Rb2S2ScSe2Y (P2/m)
functional: r²SCANh
theoretical band gap: 2.73 eV

CoSiV (F-43m)
functional: MS2
theoretical band gap: 0.94 eV